DFT results

NiMg3LiO5 (space group Cm, no. 8), neutral vacancy on the oxygen sublattice (V_{O})
functional: r²SCAN+U
change in total supercell magnetisation on introducing a vacancy: 0.00 μ_B

V6Al4MgLiO16 (space group R-3m, no. 166), neutral vacancy on the oxygen sublattice (v_{O})
functional: r2SCAN meta-GGA
change in total supercell magnetisation on introducing a vacancy: 0.39 μ_B

Mg2GeTe4 (space group Pnma, no. 62), neutral vacancy on the germanium sublattice (V_{Ge})
functional: r²SCAN+rVV10
change in total supercell magnetisation on introducing a vacancy: 0.00 μ_B

In2SrSe4 (space group Pnma, no. 62), neutral vacancy on the indium sublattice (V_{In})
functional: r²SCAN+rVV10
change in total supercell magnetisation on introducing a vacancy: 0.00 μ_B

Tb2Ge2O7 (space group C2/m, no. 12), neutral vacancy on the oxygen sublattice (V_{O})
functional: r2SCAN meta-GGA
remark: 4f moments left out
change in total supercell magnetisation on introducing a vacancy: 0.00 μ_B

MoTiCu4Cs2Te4Se4 (space group C2, no. 5), neutral vacancy on the copper sublattice (V_{Cu})
functional: r2SCAN meta-GGA
change in total supercell magnetisation on introducing a vacancy: 0.00 μ_B